crystal, space group, system, theory, formation energy [eV]
MoSeS, P-3m1, "neutral sulfur self-interstitial, 36-atom cell, from the pure elements", PET-OMat-S+D3(BJ) (machine-learned potential), 1.4